[PBEsol] Sc₂YN₃ (No. 10), point defect Ge_N (site 1 of 4), with 16.7% germanium: lattice constant a = 5.713 Å, lattice constant b = 3.268 Å, lattice constant c = 8.843 Å, mean distance from the doped site to its 6 nearest neighbours = 2.733 Å, change in volume per atom = 12.07 %
[HSE06] ordered Al₀.₇₅In₀.₂₅N (No. 8): theoretical smallest direct gap = 3.525 eV
[PBEsol] A7 Sb, (10-11) face, slab thickness = 14.4 Å (remark: doubtful: it includes the strain energy of another functional's geometry): surface energy = 0.48 J/m²
[r2SCAN] MnP-type NiSi (No. 62), point defect Ge_Si, with 25% germanium: density of states within about 0.4 eV of the Fermi level = 0.276 states/eV per atom